First-principles data

With DFT (PBEsol), we obtain for ZrAgZn2 in Fm-3m an elastic stiffness c44 of 62.35 GPa, a Hill-averaged Poisson ratio of 0.331, a longitudinal sound speed in the polycrystalline material of 4.627 km s⁻¹, an aggregate shear-wave velocity VS of 2.327 km s⁻¹ and a Debye temperature (elastic) of 306.9 K.
Calculations on AlB2NSb2 in P3m1, no. 156 with PET-MAD-S 1.6 (machine-learned potential) yield an elastic stiffness c44 of 59.48 GPa, a Hill-averaged Poisson ratio of 0.223, a longitudinal sound speed in the polycrystalline material of 6.270 km s⁻¹, an aggregate shear-wave velocity VS of 3.745 km s⁻¹ and a Debye temperature (elastic) of 491.1 K.
Calculations on SnAg4 in R-3m, no. 166 with PET-OMat-S (machine-learned potential) yield an elastic stiffness c44 of 13.58 GPa, a Hill-averaged Poisson ratio of 0.416, a longitudinal sound speed in the polycrystalline material of 3.123 km s⁻¹, an aggregate shear-wave velocity VS of 1.186 km s⁻¹ and a Debye temperature (elastic) of 148.6 K.
Calculations on PtCo5MoTa in P4/mmm, no. 123 with MACE-MPA-0 (machine-learned potential) yield an elastic stiffness c44 of 150.7 GPa, a Hill-averaged Poisson ratio of 0.279, a longitudinal sound speed in the polycrystalline material of 5.776 km s⁻¹, an aggregate shear-wave velocity VS of 3.198 km s⁻¹ and a Debye temperature (elastic) of 455.4 K.
With SevenNet-l3i5 (machine-learned potential), we obtain for dimolybdenum boride in P-31m, no. 162 an elastic stiffness c44 of 94.84 GPa, a Hill-averaged Poisson ratio of 0.373, a longitudinal sound speed in the polycrystalline material of 6.809 km s⁻¹, an aggregate shear-wave velocity VS of 3.061 km s⁻¹ and a Debye temperature (elastic) of 437.5 K. In the lab, Mo2B (I4/mcm) shows a Debye temperature of 478 K (calorimetric, low-temperature specific heat).
Calculations on MnCrTa2 in Fm-3m, no. 225 with DFT (PBEsol) yield an elastic stiffness c44 of 75.61 GPa, a Hill-averaged Poisson ratio of 0.322, a longitudinal sound speed in the polycrystalline material of 5.258 km s⁻¹, an aggregate shear-wave velocity VS of 2.695 km s⁻¹ and a Debye temperature (elastic) of 372.0 K.
With PET-OMat-S (machine-learned potential), we obtain for CoFe3Si4 in R3, no. 146 an elastic stiffness c44 of 120.0 GPa, a Hill-averaged Poisson ratio of 0.250, a longitudinal sound speed in the polycrystalline material of 7.718 km s⁻¹, an aggregate shear-wave velocity VS of 4.456 km s⁻¹ and a Debye temperature (elastic) of 662.7 K.
With PET-OMat-S (machine-learned potential), we obtain for YLiO2 in P4/nmm, no. 129 an elastic stiffness c44 of 5.53 GPa and a Hill-averaged Poisson ratio of 0.375.
Calculations on In7PAs2Sb4 in R3m with PET-OMAD-S (machine-learned potential) yield an elastic stiffness c44 of 18.42 GPa, a Hill-averaged Poisson ratio of 0.307, a Vickers hardness (empirical model) of 3.091 GPa, a longitudinal sound speed in the polycrystalline material of 3.634 km s⁻¹, an aggregate shear-wave velocity VS of 1.918 km s⁻¹ and a Debye temperature (elastic) of 202.4 K.
With GFN1-xTB (tight binding), we obtain for Al4P3Bi in I-42m, no. 121 (on the lattice of Ga4P3Bi) an elastic stiffness c44 of 31.78 GPa, a Hill-averaged Poisson ratio of 0.273, a longitudinal sound speed in the polycrystalline material of 4.924 km s⁻¹, an aggregate shear-wave velocity VS of 2.753 km s⁻¹ and a Debye temperature (elastic) of 309.1 K.
With SevenNet-l3i5 (machine-learned potential), we obtain for AgSrO2 in P4/mmm, no. 123 an elastic stiffness c44 of 18.66 GPa, a Hill-averaged Poisson ratio of 0.288, a longitudinal sound speed in the polycrystalline material of 4.789 km s⁻¹, an aggregate shear-wave velocity VS of 2.613 km s⁻¹ and a Debye temperature (elastic) of 347.9 K.
Calculations on FeTi2Si2 in P4/mbm with PET-OMat-S (machine-learned potential) yield an elastic stiffness c44 of 130.6 GPa, a Hill-averaged Poisson ratio of 0.255, a longitudinal sound speed in the polycrystalline material of 7.367 km s⁻¹, an aggregate shear-wave velocity VS of 4.228 km s⁻¹ and a Debye temperature (elastic) of 580.5 K.
With MACE-MPA-0 (machine-learned potential), we obtain for CrGeO4 in P-42_1m, no. 113 an elastic stiffness c44 of 95.25 GPa, a Hill-averaged Poisson ratio of 0.289, a longitudinal sound speed in the polycrystalline material of 7.865 km s⁻¹, an aggregate shear-wave velocity VS of 4.286 km s⁻¹ and a Debye temperature (elastic) of 662.8 K.
With MACE-MPA-0 (machine-learned potential), we obtain for Zn3Hg3Se5Te in P3m1 an elastic stiffness c44 of 13.78 GPa, a Hill-averaged Poisson ratio of 0.341, a longitudinal sound speed in the polycrystalline material of 3.165 km s⁻¹, an aggregate shear-wave velocity VS of 1.557 km s⁻¹ and a Debye temperature (elastic) of 171.0 K.
With EAM (force field), we obtain for PdPtCo2 in P4/mmm, no. 123 an elastic stiffness c44 of 96.69 GPa, a Hill-averaged Poisson ratio of 0.358, a longitudinal sound speed in the polycrystalline material of 4.699 km s⁻¹, an aggregate shear-wave velocity VS of 2.209 km s⁻¹ and a Debye temperature (elastic) of 314.8 K.
Calculations on Mo2TaSi2C5 in P3m1, no. 156 with PET-OMAD-S (machine-learned potential) yield an elastic stiffness c44 of 17.89 GPa and a Hill-averaged Poisson ratio of 0.391.
With PET-OMat-S (machine-learned potential), we obtain for Ga5CoLa3 in P-62m, no. 189 an elastic stiffness c44 of 52.75 GPa, a Hill-averaged Poisson ratio of 0.291, a longitudinal sound speed in the polycrystalline material of 3.875 km s⁻¹, an aggregate shear-wave velocity VS of 2.105 km s⁻¹ and a Debye temperature (elastic) of 249.3 K.
With PET-OMat-S (machine-learned potential), we obtain for SrCaNi2O4 in I4/mmm an elastic stiffness c44 of 44.24 GPa, a Hill-averaged Poisson ratio of 0.227, a longitudinal sound speed in the polycrystalline material of 6.124 km s⁻¹, an aggregate shear-wave velocity VS of 3.640 km s⁻¹ and a Debye temperature (elastic) of 512.6 K.
Calculations on ScSiSe3 in R-3, no. 148 with PET-MAD-S 1.6+D3(BJ) (machine-learned potential) yield an elastic stiffness c44 of 9.62 GPa and a Hill-averaged Poisson ratio of 0.236.
Calculations on Co7Mn in I4/mmm, no. 139 with PET-OMat-S (machine-learned potential) yield an elastic stiffness c44 of 119.9 GPa, a Hill-averaged Poisson ratio of 0.367, a longitudinal sound speed in the polycrystalline material of 5.209 km s⁻¹, an aggregate shear-wave velocity VS of 2.386 km s⁻¹ and a Debye temperature (elastic) of 357.5 K.
Calculations on Ag2Hg7 in P-31m, no. 162 (on the lattice of Au7Ag2) with MACE-MPA-0 (machine-learned potential) yield an elastic stiffness c44 of 17.11 GPa, a Hill-averaged Poisson ratio of 0.434, a longitudinal sound speed in the polycrystalline material of 3.453 km s⁻¹, an aggregate shear-wave velocity VS of 1.177 km s⁻¹ and a Debye temperature (elastic) of 151.9 K.
With SevenNet-l3i5 (machine-learned potential), we obtain for Ti2Ni2Au in P4/mbm an elastic stiffness c44 of 50.42 GPa, a Hill-averaged Poisson ratio of 0.371, a longitudinal sound speed in the polycrystalline material of 4.874 km s⁻¹, an aggregate shear-wave velocity VS of 2.207 km s⁻¹ and a Debye temperature (elastic) of 304.6 K.
Calculations on Al3B2Sb3As2 in R3m, no. 160 with PET-MAD-S 1.6 (machine-learned potential) yield an elastic stiffness c44 of 37.71 GPa, a Hill-averaged Poisson ratio of 0.254, a Vickers hardness (empirical model) of 6.080 GPa, a longitudinal sound speed in the polycrystalline material of 5.180 km s⁻¹, an aggregate shear-wave velocity VS of 2.973 km s⁻¹ and a Debye temperature (elastic) of 348.2 K.
Calculations on Fe3ScB2 in P6/mmm, no. 191 with PET-OMat-S (machine-learned potential) yield an elastic stiffness c44 of 136.4 GPa, a Hill-averaged Poisson ratio of 0.334, a longitudinal sound speed in the polycrystalline material of 7.050 km s⁻¹, an aggregate shear-wave velocity VS of 3.517 km s⁻¹ and a Debye temperature (elastic) of 535.0 K.